We ran HSE06+D3(BJ) on a neutral Se vacancy (site 2 of 6) in Ga2Al2TeSe3 [P3m1] (48-atom cell, from the pure elements) (remark: doubtful: it includes the strain energy of another functional's geometry) and found that its E_form is 3.66 eV. We ran SevenNet-l3i5 (machine-learned potential) on a neutral Al-on-Sc antisite (next to 4 Ag and 4 Al) in Sc4AgAl3 [Pmmm] (32-atom cell, from the pure elements) and found that its E_form is 0.42 eV.